Simulation summary

Compound  Functional  Remark  Terrace diffusion hop rate per path at 25 °C [s⁻¹]
a single Zn adatom at a B step (with a triangular microfacet) of Au(111)  transition-state theory on RPBE with r2SCAN+rVV10's prefactor  the same calculation in r2SCAN+rVV10 missed its lab check on barriers  4.6e+10